Calculated properties

## Al2In2GaAs2Sb3 (Pm)
GGA-PBE results
remark: doubtful: it includes the strain energy of another functional's geometry
formation energy: -0.20 eV per atom